First-principles data

| Compound | Case | Theory | Remark | Result |
|---|---|---|---|---|
| initially bare α-Al2O3(0001), then modified (added HF: 0.7 per nm²) | recoil ejection of F from the surface, outermost F atom with 1 F-Al bond to the surface, recoil along the outward surface normal, 1.37 nm² cell, 0 K | r2SCAN molecular dynamics | not checked against measurements; the fragment may still share charge with the slab where its flight was stopped | threshold recoil energy Eth 8.06 eV; threshold recoil energy normalized to the frozen-atom removal energy 1.10 |
| initially bare Mo(110), then modified (added H: 21.5 per nm²) | recoil ejection of Mo from the surface, kick along the outward normal to the Mo atom, which has 10 Mo-Mo and 4 Mo-H bonds to the surface and lies 1.17 Å below the highest atom, 0.84 nm² cell at 0 K | r2SCAN molecular dynamics | this method missed its lab check on differences between elements' cohesive energies; it probably has to squeeze past another atom | threshold recoil energy Eth 9.87 eV; threshold recoil energy normalized to the frozen-atom removal energy 1.06 |
| initially bare monoclinic HfO2(-111), then modified (added HCl: 3.1 per nm²) | recoil ejection of HfCl from the surface, kick along the outward normal to the group HfCl as a whole, which has 5 Hf-O bonds to the surface and whose Hf lies 2.47 Å below the highest atom, 1.31 nm² cell at 0 K | r2SCAN molecular dynamics | not checked against measurements; may be off, as the trajectory didn't conserve energy well; a weaker kick sends it skimming sideways, and might free it in the end; the threshold for a recoil of one of its atoms alone could be quite different | threshold kick energy for the Hf to escape as HfClO2 25.1 eV |
| bare WC(0001), ending in W | recoil ejection of W from the surface, outward normal impulse on an outermost tungsten atom bound to the surface via 3 carbon neighbors, 0.88 nm² simulation cell at 0 K | r2SCAN molecular dynamics | not checked against measurements; the free atom's calculated spin isn't the real one's | threshold recoil energy Eth 12.9 eV; threshold recoil energy normalized to the frozen-atom removal energy 1.04 |
| initially clean Cu(111) surface with F at a coverage of 9.1 × 10¹⁴ cm⁻² | recoil ejection of Cu from the surface, Cu given momentum along the outward surface normal, 9 Cu-Cu and 2 Cu-F bonds to the rest of the surface, Δz = 1.33 Å below the highest atom, 0.66 nm² cell, 0 K | r2SCAN molecular dynamics | this method missed its lab check on differences between elements' cohesive energies; may be off, as the trajectory didn't conserve energy well; it probably has to squeeze past another atom | threshold recoil energy Eth 5.82 eV; threshold recoil energy normalized to the frozen-atom removal energy 1.26 |
| clean rutile TiO2(110) surface | recoil ejection of O from the surface, outward normal impulse on an outermost oxygen atom bound to the surface via 2 titanium neighbors, 1.15 nm² simulation cell at 0 K | r2SCAN molecular dynamics | not checked against measurements | threshold recoil energy Eth 8.65 eV; threshold recoil energy normalized to the frozen-atom removal energy 1.06 |